Task: estimate the DFT (r2SCAN) result for Ca<sub>2</sub>Pt<sub>4</sub>Zn<sub>3</sub> in Cmce.
Answer: calculated band gap with spin-orbit coupling 0.00 eV

Task: estimate the DFT (r2SCAN) result for Ba<sub>8</sub>Au<sub>3</sub>Si<sub>43</sub> in R32.
Answer: calculated band gap with spin-orbit coupling 0.00 eV

Task: estimate the DFT (r2SCAN) result for CaNiIr2Al4 in R-3m.
Answer: calculated band gap with spin-orbit coupling 0.00 eV

Task: estimate the DFT (r2SCAN) result for HfCu<sub>6</sub>Al in Pmm2.
Answer: calculated band gap with spin-orbit coupling 0.00 eV

Task: estimate the DFT (r2SCAN) result for BaAu<sub>2</sub>SnGe in P4/nmm.
Answer: calculated band gap with spin-orbit coupling 0.00 eV

Q: What does r2SCAN+rVV10 give for Ta<sub>9</sub>NbSeS<sub>3</sub> in P4mm?
A: The calculated band gap with spin-orbit coupling is 0.00 eV.

Q: What does DFT (r2SCAN) give for NbMn4Pt in F-43m?
A: The calculated band gap with spin-orbit coupling is 0.00 eV.

Task: estimate the DFT (r2SCAN) result for Ni4Pt2Ge in P1.
Answer: calculated band gap with spin-orbit coupling 0.00 eV

Q: What does DFT (r2SCAN) give for ScIr<sub>5</sub>Al<sub>4</sub> in P4/mmm?
A: The calculated band gap with spin-orbit coupling is 0.00 eV.

Task: estimate the DFT (r2SCAN) result for TiTaCo<sub>2</sub> in Fm-3m.
Answer: calculated band gap with spin-orbit coupling 0.00 eV

Task: estimate the DFT (r2SCAN) result for Au<sub>2</sub>Sn<sub>2</sub>Bi in P4/mbm.
Answer: calculated band gap with spin-orbit coupling 0.00 eV

Task: estimate the hybrid DFT (HSE06) result for La<sub>2</sub>NiSb<sub>2</sub> in P6<sub>3</sub>/mmc.
Answer: calculated band gap with spin-orbit coupling 0.00 eV

Q: What does DFT (r2SCAN) give for Ca<sub>2</sub>CuIrO<sub>6</sub> in P2<sub>1</sub>/c?
A: The calculated band gap with spin-orbit coupling is 0.00 eV.

Task: estimate the DFT (r2SCAN) result for CaLaPdAu in F-43m.
Answer: calculated band gap with spin-orbit coupling 0.00 eV

Q: What does DFT (r2SCAN) give for Ti12Sb3Te in Pmmm?
A: The calculated band gap with spin-orbit coupling is 0.00 eV.

Q: What does DFT (r2SCAN) give for Sc2Ni15Ir2 in R-3m?
A: The calculated band gap with spin-orbit coupling is 0.00 eV.

Q: What does DFT (r2SCAN) give for NaIr<sub>4</sub>S<sub>8</sub> in Cm?
A: The calculated band gap with spin-orbit coupling is 0.00 eV.

Q: What does DFT (r2SCAN) give for HfPdSi in P-62m?
A: The calculated band gap with spin-orbit coupling is 0.00 eV.

Task: estimate the DFT (r2SCAN) result for Hf3Rh2Pd2 in C2/m.
Answer: calculated band gap with spin-orbit coupling 0.00 eV

Task: estimate the DFT (r2SCAN) result for WMnNi<sub>14</sub> in P4/mmm.
Answer: calculated band gap with spin-orbit coupling 0.00 eV

Task: estimate the r2SCAN+rVV10 result for Zr<sub>2</sub>TiTe<sub>4</sub> in C2/m.
Answer: calculated band gap with spin-orbit coupling 0.00 eV

Q: What does DFT (r2SCAN) give for Ni<sub>8</sub>Al<sub>2</sub>Sn in C2/m?
A: The calculated band gap with spin-orbit coupling is 0.00 eV.

Task: estimate the hybrid DFT (HSE06) result for Au<sub>2</sub>SiTe<sub>3</sub> in Imm2.
Answer: calculated band gap with spin-orbit coupling 0.00 eV

Task: estimate the DFT (r2SCAN) result for TaNbRh<sub>2</sub> in P4/mmm.
Answer: calculated band gap with spin-orbit coupling 0.00 eV